Task: estimate the harmonic transition-state theory on optB88-vdW//rev-vdW-DF2 result for the bond-breaking step CH3CH2OH* → CH2CH2OH* + hydrogen adatom on ruthenium (0001) with a preadsorbed CH2CHCHCH2 density of 2.0 nm⁻² (1.02 nm² cell) (remark: the same calculation in rev-vdW-DF2 missed its lab check on clean surfaces' barriers).
Answer: base-10 logarithm of the forward reaction rate constant in s⁻¹ at 200 °C 4.0, base-10 logarithm of the forward reaction rate constant in s⁻¹ at 300 °C 5.4, base-10 logarithm of the forward reaction rate constant in s⁻¹ at 400 °C 6.4 and common logarithm of the rate constant of the back reaction in s⁻¹ per site, at 300 °C and unit coverages 5.3

Q: What does r2SCAN+rVV10 give for a free-standing (001) film of 6 cation layers cut from antipolar orthorhombic (Pbca) ZrO2 (indexed on a 10.1 × 5.3 × 5.1 Å cell, with 2 × (O replaced by NH) on each face per 53 Å² cell) (remark: not checked against measurements)?
A: The average bond length in cation layer 1 from the surface (averaged over both surfaces) is 2.081 Å, the average bond length in cation layer 2 from the surface (averaged over both surfaces) is 2.154 Å and the average bond length in cation layer 3 from the surface (averaged over both surfaces) is 2.150 Å.

Task: estimate the r2SCAN+rVV10 result for the reaction OH* + aniline → NHPh* + H2O (surface group's replacement) on hydroxylated hexagonal-phase La2O3 (0001) (OH coverage = 10.0 nm⁻²) (1.20 nm² cell) (remark: the saddle covers only part of the step; the saddle may be that of another motion).
Answer: Bader partial charge of the reacting oxygen atom at the transition state -1.27 e, Bader partial charge of the reacting nitrogen atom at the transition state -1.25 e and Bader partial charge of the reacting hydrogen atom at the transition state 0.58 e

Task: estimate the rev-vdW-DF2//r2SCAN+rVV10 result for the reaction Ti(NMe2)4 → Ti(NMe2)3* + NMe2* (dissociative adsorption) on uncovered InP(110) surface (1.47 nm² cell) (remark: r2SCAN+rVV10 missed its lab check on barriers; a higher saddle may lie on the way; the saddle covers only a later part of the step; the saddle covers only part of the step; the saddle may be that of another motion).
Answer: reverse barrier height Eb,rev 0.09 eV

Q: What does r2SCAN+rVV10 give for a top Zn atom (originally bonded to 5 F) carrying 1 DME (DME = 1,2-dimethoxyethane) on (110) facet of ZnF2 (1.65 nm² cell)?
A: The Bader partial charge on the zinc atom is 1.52 e, the net Bader charge of all ligands is 0.15 e, the Zn atom outward displacement is 0.18 Å, the d_min(Zn–surface) is 2.01 Å and the remaining surface coordination of the Zn atom, ligands excluded is 5.

Task: estimate the HSE06 ΔSCF on r2SCAN+rVV10 geometries result for a surface Ti atom (bonded to 5 O, and to O of the adsorbate; 0.9 Å below the adsorbate-free surface's top heavy atom; one of 2 alike) beside intact adsorbed Mo(CO)6 on bare TiO2 anatase (101) surface (coverage 0.86 per nm²) (remark: its lab check passed, but had no case like this; less sure, as electrons probably drifted into a level that the hole pulls down; less sure for a transition metal in a compound).
Answer: Ti 2p3/2 binding energy shift relative to the substrate peak -0.17 eV

Task: estimate the r2SCAN meta-GGA result for hexagonal CW in P-6m2, No. 187 (WC-type structure, in shear on (11-22) along [11-2-3], other stresses relaxed) (remark: not checked against measurements).
Answer: engineering shear strain γm corresponding to the stress maximum 28 %

Task: estimate the HSE06 on r2SCAN geometries result for an O atom (bonded to 3 Zn; to 1 Ga and 3 Zn without the defect; 2.45 Å from the defect) at interstitial H (charge -1; as a hydroxyl; nearest metals Zn at 2.2 Å, Zn at 2.4 Å, Ga at 2.4 Å, Zn at 2.7 Å and Zn at 2.8 Å) in a-InGaZnO (In:Ga:Zn = 1:3:6) (remark: such values missed their lab check; a learned potential made the glass; metals trap two of the electrons, and in HSE06 such forms are almost never as stable as charge +1; includes a lasting rearrangement of the glass).
Answer: ¹⁷O NMR quadrupolar coupling parameter C_Q 4.76 MHz

Task: estimate the HSE06 hybrid DFT result for B on Al's site next to Y on Al's site in wurtzite AlN in P63mc (charge +1, spin 1/2, about Cs symmetry, nucleus: Al with 4 N at 1.85 to 1.91 Å, 1.91 Å from the atom with the most spin, mean of 2 alike).
Answer: net unpaired spin inside the atomic Voronoi polyhedron 0.000 electrons, local s-channel spin population (PAW-sphere projection) -0.003 electrons, net p-electron spin within the atom's projector augmented-wave sphere -0.004 electrons and integrated d spin density inside the atomic PAW sphere 0.005 electrons

Task: estimate the r2SCAN+rVV10 result for the band of the antisymmetric Hf-N stretch of N bonded to two C and Hf (mixed with the rock of CH3 bonded to N; one mode per cell) at the reacting site after the step N-H* + Hf(NMe2)4 → N-Hf(NMe2)3* + HNMe2 on (10-10)-oriented β-Si3N4 with 4.5 NH2 and 4.5 NH surface species per nm² (1.3 nm² cell) (remark: not checked against measurements; the product may have lower forms; less sure, as it couples to atoms that were held).
Answer: per-cell infrared absorption intensity for light polarized normal to the surface 0.0 km/mol

Q: What does r2SCAN meta-GGA give for a Si dangling bond (backed by two O and one Si) with added NH2 near the interface of SiO2 on Si(001) (model 2) (0.9 Å into the amorphous SiO2 from interface 1) (remark: one site in one model; its depth differs with its charge; this method missed its lab check)?
A: The N–H bond length in charge state 0 is 1.005 Å, the harmonic N-H bond-stretching frequency, q = 0 is 3624 cm-1, the anharmonic nitrogen-hydrogen stretching wavenumber, charge 0 is 3473 cm-1, the harmonic vibrational frequency of the N-D stretch, charge 0 is 2648 cm-1 and the anharmonic N-D stretch wavenumber at charge state 0 is 2567 cm-1.

Q: What does r2SCAN meta-GGA give for an O atom (bonded to 3 Ga; to 4 Ga without the defect; 3.52 Å from the defect) at interstitial H (charge +1; as a hydroxyl; nearest metals Ga at 2.3 Å, Ga at 2.4 Å, Ga at 2.6 Å, Zn at 2.6 Å and Ga at 3.1 Å) in amorphous GaZnO_x (Ga/Zn = 5/1) (remark: such values missed their lab check; a learned potential made the glass; the sign means little, as η is near 1)?
A: The ¹⁷O NMR quadrupolar coupling parameter C_Q is 4.29 MHz and the ηQ is 0.90.